First-principles data

Si3H8* → SiH3SiHSiH3* + H* on Cl-precovered, Si-terminated NbSi2(10-12) (9.1 Cl/nm²), lateral cell area: 1.53 nm² / harmonic transition-state theory on rev-vdW-DF2 (remark: this method missed its lab check on clean surfaces' barriers; the surface itself rearranges; an adsorbed state may be short-lived; it may split as it lands; the layer has a lower arrangement that the search missed; the barrier may be too high, as the path starts above the reactants' lowest state; the layer rearranges into a higher form than its reference, and a lower one may exist; the search may have missed a lower arrangement of the layer; may include a further rebuilding of the surface) / decadic logarithm of the forward rate coefficient in s⁻¹ at 200 °C: -10.6 / decadic logarithm of the forward rate coefficient in s⁻¹ at 300 °C: -6.8 / decadic logarithm of the forward rate coefficient in s⁻¹ at 400 °C: -4.0
C2H2* → 2 CH* on Al-terminated Ni2Al3(10-11) / harmonic transition-state theory on optB88-vdW//rev-vdW-DF2 (remark: the same calculation in rev-vdW-DF2 missed its lab check on barriers) / decadic logarithm of the forward rate coefficient in s⁻¹ at 200 °C: -6.8 / decadic logarithm of the forward rate coefficient in s⁻¹ at 300 °C: -3.3 / decadic logarithm of the forward rate coefficient in s⁻¹ at 400 °C: -0.8 / common logarithm of the rate constant of the back reaction in s⁻¹ per site, at 300 °C and unit coverages: -16.3 / log10 of the reaction probability per incident gas molecule at 300 °C: 0.0
MoBr4* → MoBr3* + Br* on H-precovered, Si-terminated Mo3Si(110) (14.8 H/nm²), lateral cell area: 1.35 nm² / harmonic transition-state theory on RPBE//rev-vdW-DF2 (remark: the layer rearranges into a higher form than its reference, and a lower one may exist; an adsorbed state may be short-lived; may be too fast, as any rise to the separated fragments isn't counted) / decadic logarithm of the forward rate coefficient in s⁻¹ at 200 °C: 8.0 / decadic logarithm of the forward rate coefficient in s⁻¹ at 300 °C: 8.8 / decadic logarithm of the forward rate coefficient in s⁻¹ at 400 °C: 9.4
surface reaction BF3_ads → BF2_ads + F_ads on single-crystal Ir(100) / harmonic transition-state theory on optB88-vdW//rev-vdW-DF2 (remark: the same calculation in rev-vdW-DF2 missed its lab check on barriers) / decadic logarithm of the forward rate coefficient in s⁻¹ at 200 °C: 4.4 / decadic logarithm of the forward rate coefficient in s⁻¹ at 300 °C: 5.6 / decadic logarithm of the forward rate coefficient in s⁻¹ at 400 °C: 6.5 / common logarithm of the rate constant of the back reaction in s⁻¹ per site, at 300 °C and unit coverages: 10.6 / log10 of the reaction probability per incident gas molecule at 300 °C: -6.8
formation of SiH2Cl* and H* from SiH3Cl* on the Ni/Si-terminated NiSi(111) slab with CH2CHCH2 preadsorbed at a surface density of 1.7 nm⁻², lateral cell area: 1.16 nm² / harmonic transition-state theory on optB88-vdW//rev-vdW-DF2 (remark: the same calculation in rev-vdW-DF2 missed its lab check on clean surfaces' barriers; the barrier may be too low, as DFT didn't follow the whole path) / decadic logarithm of the forward rate coefficient in s⁻¹ at 200 °C: 13.0 / decadic logarithm of the forward rate coefficient in s⁻¹ at 300 °C: 13.1 / decadic logarithm of the forward rate coefficient in s⁻¹ at 400 °C: 13.1 / common logarithm of the rate constant of the back reaction in s⁻¹ per site, at 300 °C and unit coverages: 2.1 / log10 of the reactive sticking coefficient at 300 °C, neglecting site blocking by the layer: -0.1
the reaction Zr(CH3)* → Zr* + CH3* on Al-terminated D023-ZrAl3(110) / harmonic transition-state theory on rev-vdW-DF2 (remark: this method missed its lab check on barriers; the saddle has no imaginary mode on a rigid slab) / decadic logarithm of the forward rate coefficient in s⁻¹ at 200 °C: 1.2 / decadic logarithm of the forward rate coefficient in s⁻¹ at 300 °C: 2.9 / decadic logarithm of the forward rate coefficient in s⁻¹ at 400 °C: 4.0 / common logarithm of the rate constant of the back reaction in s⁻¹ per site, at 300 °C and unit coverages: 7.4
reaction Rh(acac)(cod)* → Rh(acac)* + cod* on Rh(111) precovered with 10.2 H per nm², 1.57 nm² cell, acac: acetylacetonate, cod: 1,5-cyclooctadiene / harmonic transition-state theory on optB88-vdW//rev-vdW-DF2 (remark: the same calculation in rev-vdW-DF2 missed its lab check on clean surfaces' barriers; only an estimate, as no saddle converged; may be too fast, as any rise to the separated fragments isn't counted) / decadic logarithm of the forward rate coefficient in s⁻¹ at 200 °C: -1.8 / decadic logarithm of the forward rate coefficient in s⁻¹ at 300 °C: 1.3 / decadic logarithm of the forward rate coefficient in s⁻¹ at 400 °C: 3.6 / log10 of the reactive sticking coefficient at 300 °C, neglecting site blocking by the layer: 0.0
surface reaction H2O(ads) + Cl(ads) → HCl(ads) + OH(ads) on Ru(0001) bearing 5.9 preadsorbed Cl per nm², lateral cell area: 1.02 nm² / harmonic transition-state theory on optB88-vdW//rev-vdW-DF2 (remark: the same calculation in rev-vdW-DF2 missed its lab check on clean surfaces' barriers) / common logarithm of the rate constant of the forward reaction in s⁻¹ per site, at 200 °C and unit coverages: -0.6 / common logarithm of the rate constant of the forward reaction in s⁻¹ per site, at 300 °C and unit coverages: 1.8 / common logarithm of the rate constant of the forward reaction in s⁻¹ per site, at 400 °C and unit coverages: 3.5 / common logarithm of the rate constant of the back reaction in s⁻¹ per site, at 300 °C and unit coverages: 11.8
the reaction Al(N(CH3)2)3I* → Al(N(CH3)2)2I* + N(CH3)2* on Al/Cu-terminated θ-CuAl2(101) / harmonic transition-state theory on RPBE//rev-vdW-DF2 / decadic logarithm of the forward rate coefficient in s⁻¹ at 200 °C: 11.5 / decadic logarithm of the forward rate coefficient in s⁻¹ at 300 °C: 11.7 / decadic logarithm of the forward rate coefficient in s⁻¹ at 400 °C: 11.9 / common logarithm of the rate constant of the back reaction in s⁻¹ per site, at 300 °C and unit coverages: 4.1
reaction SiH3N(CH3)2* → N(CH3)2* + SiH3* on Si-terminated IrSi(011) (axes b < a < c) precovered with 3.8 N(CH3)2 per nm², lateral cell area: 1.57 nm² / harmonic transition-state theory on optB88-vdW//rev-vdW-DF2 (remark: the same calculation in rev-vdW-DF2 missed its lab check on clean surfaces' barriers; the layer rearranges into a higher form than its reference, and a lower one may exist; it may split as it lands; only an estimate, as no saddle converged; may be too fast, as any rise to the separated fragments isn't counted) / decadic logarithm of the forward rate coefficient in s⁻¹ at 200 °C: 8.4 / decadic logarithm of the forward rate coefficient in s⁻¹ at 300 °C: 9.1 / decadic logarithm of the forward rate coefficient in s⁻¹ at 400 °C: 9.6
SiHOCH3* → CH3O* + SiH* on the Si-terminated ZrSi2(021) surface (c < a < b) / harmonic transition-state theory on optB88-vdW//rev-vdW-DF2 (remark: the same calculation in rev-vdW-DF2 missed its lab check on barriers) / decadic logarithm of the forward rate coefficient in s⁻¹ at 200 °C: 8.2 / decadic logarithm of the forward rate coefficient in s⁻¹ at 300 °C: 9.1 / decadic logarithm of the forward rate coefficient in s⁻¹ at 400 °C: 9.8 / common logarithm of the rate constant of the back reaction in s⁻¹ per site, at 300 °C and unit coverages: 1.3
the reaction SiH3Cl* → SiH2Cl* + H* on Si/Ti-terminated Ti5Si3(0001) / harmonic transition-state theory on rev-vdW-DF2 (remark: this method missed its lab check on barriers; the program warned about an electronic state; the saddle has no imaginary mode on a rigid slab; the barrier may be too low, as DFT didn't follow the whole path; it probably has a faster way to split) / decadic logarithm of the forward rate coefficient in s⁻¹ at 200 °C: 9.7 / decadic logarithm of the forward rate coefficient in s⁻¹ at 300 °C: 10.3 / decadic logarithm of the forward rate coefficient in s⁻¹ at 400 °C: 10.6 / common logarithm of the rate constant of the back reaction in s⁻¹ per site, at 300 °C and unit coverages: 0.7
the reaction PF* → F* + P* on Al-terminated NiAl(100) / harmonic transition-state theory on rev-vdW-DF2 (remark: this method missed its lab check on barriers; no saddle, as the path falls straight to the products) / decadic logarithm of the forward rate coefficient in s⁻¹ at 200 °C: 10.9 / decadic logarithm of the forward rate coefficient in s⁻¹ at 300 °C: 11.1 / decadic logarithm of the forward rate coefficient in s⁻¹ at 400 °C: 11.3 / common logarithm of the rate constant of the back reaction in s⁻¹ per site, at 300 °C and unit coverages: -5.5
*AlI3 → *AlI2 + *I on the Al/Rh-terminated RhAl(110) facet / harmonic transition-state theory on r2SCAN+rVV10//rev-vdW-DF2 (remark: the same calculation in rev-vdW-DF2 missed its lab check on barriers; it probably has a faster way to split; no saddle, as the path falls straight to the products) / decadic logarithm of the forward rate coefficient in s⁻¹ at 200 °C: 12.6 / decadic logarithm of the forward rate coefficient in s⁻¹ at 300 °C: 12.5 / decadic logarithm of the forward rate coefficient in s⁻¹ at 400 °C: 12.4
reaction Ru(dmbd)* → Ru(CH3C(CH)C(CH2)CH3)* + H* on Al/Ru-terminated RuAl(110), dmbd: 2,3-dimethylbutadiene / harmonic transition-state theory on RPBE//rev-vdW-DF2 (remark: the barrier may be too low, as DFT didn't follow the whole path) / decadic logarithm of the forward rate coefficient in s⁻¹ at 200 °C: 5.1 / decadic logarithm of the forward rate coefficient in s⁻¹ at 300 °C: 6.4 / decadic logarithm of the forward rate coefficient in s⁻¹ at 400 °C: 7.3 / common logarithm of the rate constant of the back reaction in s⁻¹ per site, at 300 °C and unit coverages: 9.9
the reaction Al(CH3)2Cl* → Al(CH3)2* + Cl* on Al-terminated Al3Ta(110) precovered with 15.1 F per nm², 1.4 nm² cell / harmonic transition-state theory on optB88-vdW//rev-vdW-DF2 (remark: the same calculation in rev-vdW-DF2 missed its lab check on clean surfaces' barriers; the surface itself rearranges; the layer rearranges into a lower form than its reference; the layer has a lower arrangement that the search missed; counts from the reactant's rearranged layer; the search may have missed a lower arrangement of the layer; may include a further rebuilding of the surface; may be too fast, as any rise to the separated fragments isn't counted) / decadic logarithm of the forward rate coefficient in s⁻¹ at 200 °C: 12.3 / decadic logarithm of the forward rate coefficient in s⁻¹ at 300 °C: 12.4 / decadic logarithm of the forward rate coefficient in s⁻¹ at 400 °C: 12.4
the reaction HfH(cyclo[CCHCHCHCH])* → HfH* + cyclo[CCHCHCHCH]* on Hf/N-terminated HfN(100) / harmonic transition-state theory on r2SCAN+rVV10//rev-vdW-DF2 (remark: the same calculation in rev-vdW-DF2 missed its lab check on barriers; DFT didn't follow the whole path) / decadic logarithm of the forward rate coefficient in s⁻¹ at 200 °C: -10.7 / decadic logarithm of the forward rate coefficient in s⁻¹ at 300 °C: -6.6 / decadic logarithm of the forward rate coefficient in s⁻¹ at 400 °C: -3.7 / common logarithm of the rate constant of the back reaction in s⁻¹ per site, at 300 °C and unit coverages: 7.7
the reaction AlCl3* → AlCl2* + Cl* on Al/Co-terminated CoAl(110) precovered with 6.6 Cl per nm², 0.91 nm² cell / harmonic transition-state theory on rev-vdW-DF2 (remark: this method missed its lab check on clean surfaces' barriers; the layer rearranges into a higher form than its reference, and a lower one may exist; an adsorbed state may be short-lived; the saddle has no imaginary mode on a rigid slab; may be too fast, as any rise to the separated fragments isn't counted) / decadic logarithm of the forward rate coefficient in s⁻¹ at 200 °C: 5.0 / decadic logarithm of the forward rate coefficient in s⁻¹ at 300 °C: 6.3 / decadic logarithm of the forward rate coefficient in s⁻¹ at 400 °C: 7.2
SiH2CH3–H bond-breaking step SiH3CH3* → SiH2CH3* + H* on Si-terminated t-MoSi2(112) with 1.8 C6H6 nm⁻² preadsorbed, lateral cell area: 1.65 nm² / harmonic transition-state theory on optB88-vdW//rev-vdW-DF2 (remark: the same calculation in rev-vdW-DF2 missed its lab check on clean surfaces' barriers) / decadic logarithm of the forward rate coefficient in s⁻¹ at 200 °C: 5.4 / decadic logarithm of the forward rate coefficient in s⁻¹ at 300 °C: 6.5 / decadic logarithm of the forward rate coefficient in s⁻¹ at 400 °C: 7.2
reaction W(C6H6)2* + O* → W(C6H6)* + cyclo[CH(O)CHCHCHCHCH]* on W(110) / harmonic transition-state theory on RPBE//rev-vdW-DF2 (remark: only an estimate, as no saddle converged) / common logarithm of the rate constant of the forward reaction in s⁻¹ per site, at 200 °C and unit coverages: -9.8 / common logarithm of the rate constant of the forward reaction in s⁻¹ per site, at 300 °C and unit coverages: -5.9 / common logarithm of the rate constant of the forward reaction in s⁻¹ per site, at 400 °C and unit coverages: -3.2
reaction AlH3(N(CH3)3)* → AlH2(N(CH3)3)* + H* on Al/Ir-terminated IrAl(110) precovered with 9.8 F per nm², lateral cell area: 1.02 nm² / harmonic transition-state theory on RPBE//rev-vdW-DF2 (remark: the surface itself rearranges; a bond is so stretched that an adsorbate may be little more than its pieces; the layer rearranges into a lower form than its reference; it may split as it lands; the layer has a lower arrangement that the search missed; counts from the reactant's rearranged layer; the top may be too high, as its layer is in a higher form than the reactant's; the search may have missed a lower arrangement of the layer; may include a further rebuilding of the surface; may be too fast, as any rise to the separated fragments isn't counted) / decadic logarithm of the forward rate coefficient in s⁻¹ at 200 °C: 9.1 / decadic logarithm of the forward rate coefficient in s⁻¹ at 300 °C: 9.8 / decadic logarithm of the forward rate coefficient in s⁻¹ at 400 °C: 10.3
the reaction SiCl2I2* → SiClI2* + Cl* on Si-terminated Mo5Si3(110) / harmonic transition-state theory on RPBE//rev-vdW-DF2 (remark: DFT didn't follow the whole path; the reactant is unbound in this method, so this means little) / decadic logarithm of the forward rate coefficient in s⁻¹ at 200 °C: 11.8 / decadic logarithm of the forward rate coefficient in s⁻¹ at 300 °C: 11.9 / decadic logarithm of the forward rate coefficient in s⁻¹ at 400 °C: 12.0
CH3CH2OH* → CH3CH2O* + H* on Mo(110) precovered with 4.5 N(CH3)2/nm², lateral cell area: 1.12 nm² / harmonic transition-state theory on r2SCAN+rVV10//rev-vdW-DF2 (remark: the same calculation in rev-vdW-DF2 missed its lab check on clean surfaces' barriers; the layer rearranges into a higher form than its reference, and a lower one may exist) / decadic logarithm of the forward rate coefficient in s⁻¹ at 200 °C: 11.3 / decadic logarithm of the forward rate coefficient in s⁻¹ at 300 °C: 11.4 / decadic logarithm of the forward rate coefficient in s⁻¹ at 400 °C: 11.6 / common logarithm of the rate constant of the back reaction in s⁻¹ per site, at 300 °C and unit coverages: -3.3
the reaction Pt(CH2CHCH2)2* + O* → Pt(CH2CHCH2)* + CH2CH(CH2)O* on Pt(111) / harmonic transition-state theory on rev-vdW-DF2 (remark: this method missed its lab check on barriers; a much lower path may exist; only an estimate, as no saddle converged) / common logarithm of the rate constant of the forward reaction in s⁻¹ per site, at 200 °C and unit coverages: -9.0 / common logarithm of the rate constant of the forward reaction in s⁻¹ per site, at 300 °C and unit coverages: -4.6 / common logarithm of the rate constant of the forward reaction in s⁻¹ per site, at 400 °C and unit coverages: -1.5 / common logarithm of the rate constant of the back reaction in s⁻¹ per site, at 300 °C and unit coverages: -4.1
SiCl3–Cl bond-breaking step SiCl4* → SiCl3* + Cl* on Si-terminated t-WSi2(112) with 4.0 N(CH3)2 nm⁻² preadsorbed, lateral cell area: 1.24 nm² / harmonic transition-state theory on r2SCAN+rVV10//rev-vdW-DF2 (remark: the same calculation in rev-vdW-DF2 missed its lab check on clean surfaces' barriers; the barrier may be too low, as DFT didn't follow the whole path; may be too fast, as any rise to the separated fragments isn't counted) / decadic logarithm of the forward rate coefficient in s⁻¹ at 200 °C: 2.5 / decadic logarithm of the forward rate coefficient in s⁻¹ at 300 °C: 4.4 / decadic logarithm of the forward rate coefficient in s⁻¹ at 400 °C: 5.7 / log10 of the reactive sticking coefficient at 300 °C, neglecting site blocking by the layer: -8.2
formation of ScBr2* and Br* from ScBr3* on the Al/Sc-terminated Al3Sc(111) slab with CH3 preadsorbed at a surface density of 8.6 nm⁻², lateral cell area: 1.16 nm² / harmonic transition-state theory on optB88-vdW//rev-vdW-DF2 (remark: the same calculation in rev-vdW-DF2 missed its lab check on clean surfaces' barriers; the layer rearranges into a higher form than its reference, and a lower one may exist; the barrier may be too high, as the path starts above the reactants' lowest state; the saddle has no imaginary mode on a rigid slab; may be too fast, as any rise to the separated fragments isn't counted) / decadic logarithm of the forward rate coefficient in s⁻¹ at 200 °C: -9.3 / decadic logarithm of the forward rate coefficient in s⁻¹ at 300 °C: -5.7 / decadic logarithm of the forward rate coefficient in s⁻¹ at 400 °C: -3.1
elementary step CH3NC(CH2)NCH2* → CH3NC(CH2)N* + CH2* over Al/Cu-terminated η2-CuAl(001) with lattice axes ordered b < c < a / harmonic transition-state theory on RPBE//rev-vdW-DF2 / decadic logarithm of the forward rate coefficient in s⁻¹ at 200 °C: -2.0 / decadic logarithm of the forward rate coefficient in s⁻¹ at 300 °C: 0.7 / decadic logarithm of the forward rate coefficient in s⁻¹ at 400 °C: 2.7 / common logarithm of the rate constant of the back reaction in s⁻¹ per site, at 300 °C and unit coverages: -7.1
the reaction Si3H8* → SiH3SiHSiH3* + H* on Si-terminated C54-TiSi2(111) precovered with 10.3 CH3 per nm², 1.36 nm² cell / harmonic transition-state theory on RPBE//rev-vdW-DF2 (remark: the surface itself rearranges; it may split as it lands; the layer has a lower arrangement that the search missed; the layer rearranges into a lower form than its reference; may include a further rebuilding of the surface; the barrier may be too low, as DFT didn't follow the whole path; the reactant is unbound in this method, so this means little) / decadic logarithm of the forward rate coefficient in s⁻¹ at 200 °C: -10.5 / decadic logarithm of the forward rate coefficient in s⁻¹ at 300 °C: -6.6 / decadic logarithm of the forward rate coefficient in s⁻¹ at 400 °C: -3.9
SiH2I2* → SiHI2* + H* step on a RhSi(011) surface (MnP type, b < a < c) terminated by Si and precovered with 12.6 Si atoms per nm², lateral cell area: 1.58 nm² / harmonic transition-state theory on optB88-vdW//rev-vdW-DF2 (remark: the same calculation in rev-vdW-DF2 missed its lab check on clean surfaces' barriers; the search may have missed a lower arrangement of the layer) / decadic logarithm of the forward rate coefficient in s⁻¹ at 200 °C: 9.3 / decadic logarithm of the forward rate coefficient in s⁻¹ at 300 °C: 9.9 / decadic logarithm of the forward rate coefficient in s⁻¹ at 400 °C: 10.3 / common logarithm of the rate constant of the back reaction in s⁻¹ per site, at 300 °C and unit coverages: 3.3 / log10 of the reaction probability per incident gas molecule at 300 °C: -0.7